| formula | symmetry | case | functional | remark | result |
|---|---|---|---|---|---|
| bare TiO2 anatase (001) | - | etch step CH3F(g) → CH3 (on 1 O) + F (on 1 Ti), with the surface's Ti-O parted (CH3F breaking its C-F bond), 1.28 nm² cell | HSE06-D3(BJ)//r2SCAN+rVV10 | not checked against measurements; a higher saddle may lie on the way; the saddle covers only a later part of the step; the surface is metastable, as it has a lower form | activation energy E_a, referenced to the adsorbed state 1.41 eV; transition-state energy vs. reactants at infinite separation 0.66 eV |
| amorphous InGaZnO_x (In/Ga/Zn molar ratio 2/3/1) | - | In atom (bonded to 6 O; 3.83 Å from the defect) at interstitial H (charge -1; as a hydroxyl; nearest metals Ga at 2.3 Å, Ga at 2.3 Å, Ga at 2.7 Å, In at 2.8 Å and In at 2.9 Å) | HSE06 on r2SCAN geometries | such values missed their lab check, which had only other elements; a learned potential made the glass; metals trap two of the electrons, and in HSE06 such forms are almost never as stable as charge +1 | QCC C_Q for In-115 -253 MHz |
| Ga-Zn-O in the amorphous phase (Ga:Zn at. ratio 1:1) | - | O atom (of a hydroxyl; neighbours Ga at 1.89 Å (which has 4 O), Ga at 2.15 Å (5 O); H at 0.999 Å; 1.0 Å from the defect) at interstitial H (charge +1; as a hydroxyl; nearest metals Ga at 2.4 Å, Zn at 2.6 Å, Zn at 2.6 Å, Ga at 2.6 Å and Zn at 2.7 Å) | r²SCAN | such values missed their lab check; a learned potential made the glass | C_Q(¹⁷O) 6.53 MHz; electric field gradient asymmetry parameter 0.24 |
| rutile tin(IV) oxide | - | Au on the Sn site (Au_Sn), charge -1, spin 1, about D2h symmetry, nucleus: Au with 6 O at 2.13 to 2.16 Å, part of the defect and with the most spin | PBEsol on HSE06 geometries | transition-metal guests' couplings missed their lab check; the ground state is unsure; the orbital term is left out, and may be large | A_iso(¹⁹⁷Au) -87.6 MHz; ¹⁹⁷Au hyperfine anisotropy parameter (A_∥ − a_iso)/2 -1.55 MHz |
| reaction Ni(CH2CHCH2)(Cp)* → Ni(CH2CHCH2)* + (Cp)* on Ni/Si-terminated NiSi(111) precovered with 3.5 CH3 per nm² | - | 1.16 nm² cell | optB88-vdW//rev-vdW-DF2 | the same calculation in rev-vdW-DF2 missed its lab check on clean surfaces' barriers; the layer rearranges into a higher form than its reference, and a lower one may exist; the barrier may be far too high, as the path may not begin at the reactant's lowest pose | activation barrier relative to the adsorbed reactant 0.74 eV |
| low-density amorphous InGaZnO4 (5.24 g/cm³) | - | O atom (of a hydroxyl; neighbours Zn at 1.91 Å (which has 3 O), Zn at 1.95 Å (4 O); H at 0.968 Å; 0.97 Å from the defect) at interstitial H (charge +1; as a hydroxyl; nearest metals Zn at 2.5 Å, Zn at 2.6 Å, Ga at 3.3 Å, Zn at 3.4 Å and In at 3.4 Å) | r²SCAN | such values missed their lab check; a learned potential made the glass; includes a lasting rearrangement of the glass; the sign means little, as η is near 1 | C_Q(¹⁷O) -6.67 MHz; electric field gradient asymmetry parameter 0.97 |
| aqueous cleavage of the Si-O bond of SiF-O at a corner of the prism Si6O9, on the edge between its two triangles, whose other corners bear H (a cluster model of SiO2) by HF2⁻ | - | 3 further explicit waters, etchant at 1 mol/L, associative path | ωB97M-V/SMD//B3LYP-D4 | this method missed its lab check; the change with temperature is unreliable | Gibbs free energy barrier at 80 °C (largest rise from the reactants or any preceding minimum) 45.6 kJ/mol; log₁₀(k_TST/s⁻¹) per bond (80 °C, [etchant] = 1 M) 6.1 |
| Si(GeH3)2(OH)-GeH3 + HF2⁻ + NH4⁺ reaction (aqueous, Si-Ge cleavage, SiGe cluster model) | - | 3 further explicit waters, etchant at 1 mol/L, its parts already together, associative path | PBE0-D3(BJ)/SMD//B3LYP-D4 | this method missed its lab check; no saddle was found, so a constrained structure stands in for it | ΔG of TS2 vs. separated reactants (Si–Ge cleavage, 25 °C) 66.9 kJ/mol |
| rocksalt-structured AlN with substitutional Fe at a cation fraction of 16.7% | - | stress-free, one quasi-random Al40Fe8N48 cell | r²SCAN | the same calculation in r2SCAN+rVV10 missed its lab check; an electronic state is unsure; a structure wasn't relaxed in its final electronic state; a structure has almost no gap, so the k-mesh may be too coarse | relative energy (wurtzite phase = 0) 336.4 meV per formula unit |
| zirconium adatom on ruthenium (10-10) | - | - | GGA-PBEsol | - | d_TS(ad–Ru), shortest, lowest-barrier hop 2.40 angstrom; saddle-point height over the outermost atom of the clean surface, lowest-energy hopping path 1.54 angstrom; q_Bader at the saddle point of the easiest hop 1.18 e; size of the adatom's Hirshfeld spin moment at the activated state of the easiest hop 0.00 μ_B |
| In-Ga-O in the amorphous phase (In:Ga at. ratio 1:5) | - | Ga atom (bonded to 4 O; to 5 O without the defect; 1.95 Å from the defect) at an O vacancy (charge 0; the missing O was bonded to 4 Ga; nearest metals Ga at 1.5 Å, Ga at 2.0 Å, Ga at 2.3 Å, Ga at 2.4 Å and Ga at 3.3 Å) | HSE06 on r2SCAN geometries | such values missed their lab check; a learned potential made the glass | C_Q (e²qQ/h) of ⁷¹Ga 14.2 MHz |
| bare Mo(110) | - | C atom (bonded to N and 3 C; one of 2 alike) of intact adsorbed W(NtBu)2(NMe2)2, coverage 0.65 per nm² | RPBE ΔSCF on r2SCAN+rVV10 geometries | its lab check passed, but had no case like this; partly dissociated, with a bond stretched by over 18%; at best metastable, as a reacted form is lower | C 1s core-level binding energy relative to E_F (calibrated against one experimental peak) 285.93 eV |
| 4H-carborundum | No. 186 | F-B pair (F_i–B_C), 4H polytype, charge +2, on the C site with 4 Si at 1.89 Å | r²SCAN | such values missed their lab check; the frozen core may make Si's shifts 10 to 20% too large | Si 2p binding energy shift relative to defect-free bulk in the initial-state approximation (single atom 2.2 Å from the defect centre) 1.86 eV; average change in silicon 2p binding energy from its perfect-crystal value for 2 atoms 2.3 Å from the defect center (initial-state approximation) 0.12 eV; Si 2p binding energy shift relative to defect-free bulk in the initial-state approximation (single atom 2.5 Å from the defect centre) 1.82 eV; average change in silicon 2p binding energy from its perfect-crystal value for 2 atoms 3.4 Å from the defect center (initial-state approximation) 0.80 eV; Si 2p binding energy shift relative to defect-free bulk in the initial-state approximation (single atom 4.8 Å from the defect centre) 1.00 eV |
| amorphous InGaZnO_x (In/Ga/Zn molar ratio 10/1/1) | - | In atom (bonded to 4 O and 1 H; to 4 O without the defect; 2.24 Å from the defect) at an O vacancy holding one H (charge -1; as H on metal; the missing O was bonded to 3 In; nearest metals In at 1.8 Å, In at 2.2 Å, In at 2.2 Å, In at 2.9 Å and In at 3.6 Å) | r²SCAN | such values missed their lab check, which had only other elements; a learned potential made the glass; it may ionize in a larger cell; metals trap two of the electrons, and in HSE06 such forms are almost never as stable as charge +1 | QCC C_Q for In-115 229 MHz; electric field gradient asymmetry parameter 0.38 |
| the gas-phase dissociative electron attachment e⁻ + SiF3(iPr-amd) → SiF2(iPr-amd)⁻ (rearranged) + F | - | iPr-amd: N,N'-diisopropylacetamidinato | B2GP-PLYP-D3(BJ)//ωB97X-D3(BJ) | not checked against measurements | thermochemical threshold at 0 K 5.15 eV |
| reaction 2 [RuF5]2(g) + 16 SiH3Cl(g) → Ru4Si3(s) + 5 SiF4(g) + 8 SiCl2(g) + 24 H2(g) | - | - | r2SCAN+rVV10//rev-vdW-DF2 | this method missed its lab check, putting depositions too far uphill | reaction energy (electronic) -30.67 eV |
| entrance-channel complex of the gas-phase WHCl4 + BH3 → WH2Cl3 + BH2Cl exchange reaction | - | doublet | PBE0-D3(BJ)//ωB97X-D3(BJ) (ωB97X-V for some structures) | not checked against measurements; strong spin-orbit coupling is left out | H − H(separated reactants) at 298 K -120.7 kJ/mol |
| Ge(100)-2×1 with each dimer capped by one OH and one H and all OH aligned along one side of the row | - | etch step (*Ge)2(*GeH)Ge(OH) + HCl(g) → (*Ge)2GeCl(OH) + *GeH2 (HCl breaking the Ge-Ge dimer bond), at the Ge that starts bonded to O at 1.80, Ge at 2.44, Ge at 2.45 and Ge at 2.51 Å, whose 2.51 Å bond breaks, 1.28 nm² cell | r2SCAN+rVV10 | not checked against measurements | E(product) − E(separated reactants) -0.73 eV |
| CH3NH* → CH2NH* + H* over the clean Al-terminated D023-ZrAl3(110) surface | - | - | r2SCAN+rVV10//rev-vdW-DF2 | the same calculation in rev-vdW-DF2 missed its lab check | activation barrier relative to the adsorbed reactant 2.24 eV |
| germanium at the [1-10] tilt Σ11 (113) symmetric coincidence-site-lattice grain boundary in FCC Rh | - | one solute atom per 0.84 nm² | GGA-PBEsol | only its sign in r2SCAN was checked against measurements | change in ideal work of separation per segregant atom, Rice-Wang thermodynamic model, segregant at its most favourable site on either fracture surface (negative if embrittling) -1.11 eV |
| zinc monoxide | - | Te on the O site (Te_O), net spin 0 μB at charge +6 and 1 μB at charge +5 | r²SCAN | the same atoms are lower as another defect; it has rearranged away from the named sites; one charge is never the lowest (negative U); an unsure charge correction; from an extrapolated curve; such values missed their lab check | Franck–Condon relaxation energy in charge state +6 after a vertical transition from charge state +5 1.94 eV; Franck–Condon relaxation energy in charge state +5 after a vertical transition from charge state +6 2.11 eV |
| an extra Ag atom in hydrogenated amorphous silicon carbonitride (SiCN:H) with 39% H | - | charge +1, Fermi level at mid-gap, mean over cells' lowest sites | DD-PBE0 on r2SCAN geometries | not checked against measurements; the glass is a bond-switching model; the glass settled further in some cells | solution energy with a gas-phase Ag atom as reference -0.47 eV |
| breaking of the Al-P bond in a cluster model of AlP, Al(OH)2(H2O)-PH2, on reaction with HBr in the aqueous phase | - | 3 further explicit waters, etchant at 1 mol/L, its parts already together, a path on which the metal first binds the new group | ωB97M-V/SMD//B3LYP-D4 | this method missed its lab check; the change with temperature is unreliable; the metal has fewer neighbors than in many solids, so may react far more easily than its film; the metal may hold too few waters; ωB97M-V's barriers on metals are below measured ones | Gibbs free energy barrier at 80 °C (largest rise from the reactants or any preceding minimum) 42.2 kJ/mol; base-10 logarithm of the per-bond Eyring rate in s⁻¹ at 80 °C and a pre-associated etchant concentration of 1 mol L⁻¹ 6.6 |
| hydroxylated m-ZrO2(001) slab with 7.5 bridge-bonded OH per nm² of surface | - | surface Zr atom (bonded to 6 O, and to N of the adsorbate; 1.0 Å below the adsorbate-free surface's top heavy atom) beside the adsorbed product of the step O-H* + Ta(NtBu)(NEt2)3 → O-Ta(NtBu)(NEt2)2* + HNEt2, coverage 0.93 per nm² | HSE06 ΔSCF on r2SCAN+rVV10 geometries | its lab check passed, but had no case like this; its calibration, in a metal, may not carry over; the product may have lower forms; less sure for a transition metal in a compound | Zr 3d5/2 BE (vs. E_vac of the adsorbate-free surface, one-point calibration to experiment) 186.56 eV |